{"formula": "SnPt2Pu2", "sg": "P4/mbm, No. 127", "xc": "r2SCAN meta-GGA", "plutonium 6d occupation number per atom": 2.4, "DOS-weighted average of E − EF over occupied Pu 6d states [eV]": -3.29, "plutonium 5f occupation number per atom": 5.3, "DOS-weighted average of E − EF over occupied Pu 5f states [eV]": -1.10, "platinum 5d occupation number per atom": 8.9, "DOS-weighted average of E − EF over occupied Pt 5d states [eV]": -3.62}
{"formula": "Pt2Cu3Zn6", "sg": "P1", "xc": "r2SCAN meta-GGA", "bare conduction-electron plasma energy Ep [eV]": 6.53, "smallest principal Drude plasma energy ħω_p [eV]": 5.99, "position of the lowest plasmon resonance [eV]": 12.57, "plasmonic figure of merit −ε′/ε″ at 633 nm": 1.2, "αs (opaque sample) [%]": 27, "daylight transmittance of a 10 nm film [%]": 33}